Simulation summary

Q: What does GGA-PBEsol give for neutral V_Co (next to 4 Co and 4 Fe) in Fe3Co4 [R3m, #160] (28-atom supercell)?
A: The N(E) within ~0.4 eV of E_F is 1.032 states/eV per atom, the DOS spin polarization near E_F is -60.62 %, the M_tot per cell is 56.52 μ_B and the max. atomic spin moment m_s is 2.682 μ_B.